{"formula": "rhombohedral CsAuF6", "sg": "#148", "case": "(11-20) surface plane, film thickness 11.9 Å", "xc": "optB88-vdW", "VBM depth below vacuum [eV]": 8.90}